First-principles data

LDA predicts that the tetragonal Pb2CdSnTe4(110) surface (space group P4mm, #99) (6.3 Å thin film) has an ionization energy of 4.66 eV. rVV10 gives a 2D slab of rhombohedral Sn2HfSiO6 (space group R3, #146) (2L) (remark: doubtful) an ionization energy of 5.00 eV. r2SCAN predicts that the trigonal Li3LaAs2(10-10) surface (space group P-3m1, #164) (7.5 Å thin film) has an ionization energy of 3.85 eV. BEEF-vdW predicts that the orthorhombic ordered Bi2S1.5Se1.5(110) surface (space group Pmc21, #26) (7.8 Å thin film) has an ionization energy of 5.59 eV. TASK predicts that a 2D slab of hexagonal WTe2 (space group P-6m2, #187) (2L) has an ionization energy of 4.56 eV. HISS+SOC gives the (010) surface of Ca2MgWO6 (space group P21/c) (5.6 Å film) an ionization energy of 6.53 eV. r²SCAN+D3(BJ)-ATM predicts that the β-BaZrF6(110) surface (9.5 Å thin film) has an ionization energy of 8.82 eV. r²SCAN+rVV10 predicts that a 2D slab of ZrTeHI (remark: doubtful) has an ionization energy of 4.60 eV. HSE06 predicts that the trigonal BaTlAs(11-20) surface (space group P3m1, #156) (6.9 Å thin film) has an ionization energy of 3.48 eV. HLE16 predicts that a (001) surface slab of CaSn2Te3 (approx. thickness: 13 Å, orientation: {110} (parent cubic basis), substitution: S for outermost Te) has an ionization energy of 5.94 eV. LDA predicts that a sheet of SnGeTe2 (space group Pmc21) (3 layers) (remark: doubtful) has an ionization energy of 3.99 eV. r²SCAN+D4 predicts that the (010) surface of BeZnS2 (space group Cm) (9.0 Å film) has an ionization energy of 6.51 eV. HSE12 predicts that the orthorhombic CsRbTe3(110) surface (space group Cmc21, #36) (6.8 Å thin film) has an ionization energy of 4.47 eV. HLE16 predicts that the cubic PbTe2(001) surface (space group Pa-3, #205) (15.3 Å thin film) has an ionization energy of 5.51 eV. r²SCAN+D3(BJ)-ATM predicts that the (110) surface of Sr2MgBi2 (space group Cmc21) (4.7 Å film) has an ionization energy of 3.80 eV. r2SCAN gives the trigonal ordered In0.5Ga0.5P0.5Sb0.5(11-20) surface (space group P3m1, #156) (8.4 Å thin film) an ionization energy of 5.02 eV.